Computed values

Task: estimate the r²SCAN with HSE06's shift result for amorphous In57Ga38Si5 oxide (remark: a learned potential made the glass).
Answer: refractive index at 633 nm 2.009

Q: What does a learned potential give for Ga–Si–Se glass (6 at.% Ga, 17 at.% Si and 77 at.% Se)?
A: The density is 3.653 g/cm³, the number density is 31.54 atoms/nm³ and the mean coordination is 2.478.

Task: estimate the r²SCAN+rVV10 result for IZO glass (In:Zn = 65:35) (remark: a learned potential made the glass).
Answer: density 6.551 g/cm³, Young's modulus 99.6 GPa, mean coordination of the cations 5.14, mean bond length 2.111 Å and formation energy -1.70 eV/atom

Task: estimate the r²SCAN+rVV10 result for aluminum barium hafnium oxide glass (Ba/(Al+Ba+Hf) = 0.19, Hf/(Al+Ba+Hf) = 0.1) (remark: a learned potential made the glass).
Answer: density 4.324 g/cm³, Young's modulus 101 GPa, mean coordination of the cations 5.10, mean bond length 2.120 Å and formation energy -3.30 eV/atom

Task: estimate the r²SCAN with HSE06's shift result for amorphous As41Ge18Te41 (remark: a learned potential made the glass).
Answer: refractive index at 1550 nm 4.250

Q: What does r²SCAN give for non-crystalline Fe–Ta–Si–B (67 at.% Fe, 5 at.% Ta, 12 at.% Si and 16 at.% B) (remark: a learned potential made the glass)?
A: The density is 7.752 g/cm³, the mean coordination is 12.0, the mean bond length is 2.506 Å and the formation energy is -0.0536 eV/atom.

Q: What does r²SCAN+D3 give for amorphous Ge39Se61 (remark: a learned potential made the glass)?
A: The formation energy is -0.180 eV/atom.

Q: What does r²SCAN+rVV10 give for amorphous Ge36S64 (remark: a learned potential made the glass)?
A: The density is 2.876 g/cm³, the Young's modulus is 20.0 GPa, the mean coordination is 2.69, the mean bond length is 2.244 Å and the formation energy is -0.277 eV/atom.

Q: What does r²SCAN+rVV10 give for Ge–As–Te glass (22 at.% Ge, 26 at.% As and 52 at.% Te) (remark: a learned potential made the glass)?
A: The density is 5.294 g/cm³, the Young's modulus is 22.8 GPa, the mean coordination is 2.73, the mean bond length is 2.614 Å and the formation energy is 0.0725 eV/atom.

Task: estimate the r²SCAN+rVV10 result for amorphous La57Zr24Si19 oxide (remark: a learned potential made the glass).
Answer: density 5.529 g/cm³, Young's modulus 88.4 GPa, mean coordination of the cations 6.31, mean bond length 2.306 Å and formation energy -3.61 eV/atom

Q: What does r²SCAN give for amorphous Zr48La26Si14Ti12 oxide (remark: a learned potential made the glass)?
A: The static dielectric constant is 20.2.

Task: estimate the r²SCAN with HSE06's shift result for amorphous Ge45Se55 (remark: a learned potential made the glass).
Answer: refractive index at 1550 nm 3.099

Q: What does r²SCAN with HSE06's shift give for amorphous Ge33Sb28Se23S16 (remark: a learned potential made the glass)?
A: The refractive index at 1550 nm is 4.162.

Q: What does r²SCAN give for zirconium strontium oxide glass (Sr/(Zr+Sr) = 0.4) (remark: a learned potential made the glass)?
A: The static dielectric constant is 20.3.

Q: What does r²SCAN with HSE06's shift give for amorphous Si14Sb6Te80 (remark: a learned potential made the glass; this method failed a lab check: Tauc gap, between like materials)?
A: The calculated Tauc gap is 0.740 eV.

Q: What does r²SCAN+rVV10 give for Sn–Ge–Sb–Se glass (15 at.% Sn, 13 at.% Ge, 22 at.% Sb and 50 at.% Se) (remark: a learned potential made the glass)?
A: The density is 5.335 g/cm³, the Young's modulus is 24.4 GPa, the mean coordination is 2.89, the mean bond length is 2.667 Å and the formation energy is -0.195 eV/atom.

Q: What does r²SCAN with HSE06's shift give for zirconium aluminum hafnium oxide glass (Al/(Zr+Al+Hf) = 0.27, Hf/(Zr+Al+Hf) = 0.1) (remark: a learned potential made the glass)?
A: The calculated Tauc gap is 5.22 eV and the refractive index at 633 nm is 2.095.

Q: What does r²SCAN+rVV10 give for amorphous Hf40Zr36Y24 oxide (remark: a learned potential made the glass)?
A: The density is 7.046 g/cm³, the Young's modulus is 141 GPa, the mean coordination of the cations is 6.52, the mean bond length is 2.170 Å and the formation energy is -3.76 eV/atom.

Q: What does r²SCAN with HSE06's shift give for Ge–Sb–Te–Se glass (25 at.% Ge, 34 at.% Sb, 7 at.% Te and 34 at.% Se) (remark: a learned potential made the glass; this method failed a lab check: Tauc gap, between like materials)?
A: The calculated Tauc gap is 0.608 eV.

Task: estimate the r²SCAN with HSE06's shift result for aluminum silicon titanium boron oxide glass (Si/(Al+Si+Ti+B) = 0.25, Ti/(Al+Si+Ti+B) = 0.25, B/(Al+Si+Ti+B) = 0.19) (remark: a learned potential made the glass).
Answer: calculated Tauc gap 4.38 eV and refractive index at 633 nm 1.738

Task: estimate the r²SCAN with HSE06's shift result for silicon zirconium aluminum barium oxide glass (Zr/(Si+Zr+Al+Ba) = 0.24, Al/(Si+Zr+Al+Ba) = 0.23, Ba/(Si+Zr+Al+Ba) = 0.22) (remark: a learned potential made the glass).
Answer: calculated Tauc gap 5.78 eV and refractive index at 633 nm 1.762

Task: estimate the a learned potential result for silicon yttrium oxide glass (Y/(Si+Y) = 0.41).
Answer: density 3.502 g/cm³, number density 72.13 atoms/nm³ and mean coordination of the cations 5.042

Q: What does r²SCAN give for silicon lanthanum aluminum oxide glass (La/(Si+La+Al) = 0.29, Al/(Si+La+Al) = 0.15) (remark: a learned potential made the glass)?
A: The static dielectric constant is 10.1.

Task: estimate the r²SCAN+rVV10 result for AlSiZrON glass (22.6 at.% Al, 11.7 at.% Si, 6.1 at.% Zr, 39.9 at.% O and 19.7 at.% N) (remark: a learned potential made the glass).
Answer: density 3.423 g/cm³, Young's modulus 152 GPa, mean coordination of the cations 4.47, mean bond length 1.864 Å and formation energy -2.52 eV/atom

Task: estimate the r²SCAN+rVV10 result for hafnium niobium tantalum oxide glass (Nb/(Hf+Nb+Ta) = 0.3, Ta/(Hf+Nb+Ta) = 0.15) (remark: a learned potential made the glass).
Answer: density 7.393 g/cm³, Young's modulus 104 GPa, mean coordination of the cations 6.04, mean bond length 2.045 Å and formation energy -3.32 eV/atom

Q: What does r²SCAN with HSE06's shift give for As–Sb–Te glass (22 at.% As, 44 at.% Sb and 34 at.% Te) (remark: a learned potential made the glass)?
A: The refractive index at 1550 nm is 5.525.

Q: What does r²SCAN with HSE06's shift give for SiMgAlSrON glass (24.4 at.% Si, 7.1 at.% Mg, 4.7 at.% Al, 3.1 at.% Sr, 49.7 at.% O and 10.9 at.% N) (remark: a learned potential made the glass)?
A: The calculated Tauc gap is 5.69 eV and the refractive index at 633 nm is 1.648.

Q: What does r²SCAN+rVV10 give for amorphous Ge37As22S25Te16 (remark: a learned potential made the glass)?
A: The density is 4.488 g/cm³, the Young's modulus is 31.1 GPa, the mean coordination is 2.95, the mean bond length is 2.467 Å and the formation energy is -0.0408 eV/atom.

Q: What does r²SCAN+rVV10 give for Si0.308C0.692:H glass (48 at.% H, 1.594 g/cm3) (remark: a learned potential made the glass)?
A: The Young's modulus is 53.5 GPa, the mean bond length is 1.830 Å, the formation energy is -0.0262 eV/atom and the pressure is -0.26 GPa.

Q: What does r²SCAN give for amorphous Sn80Si15In5 oxide (remark: a learned potential made the glass)?
A: The static dielectric constant is 12.5.

Q: What does r²SCAN give for hafnium silicon niobium oxide glass (Si/(Hf+Si+Nb) = 0.4, Nb/(Hf+Si+Nb) = 0.1) (remark: a learned potential made the glass)?
A: The static dielectric constant is 11.1.

Q: What does r²SCAN with HSE06's shift give for Si:H glass (22 at.% H, 2.163 g/cm3) (remark: a learned potential made the glass; this method failed a lab check: refractive index)?
A: The refractive index at 633 nm is 3.789.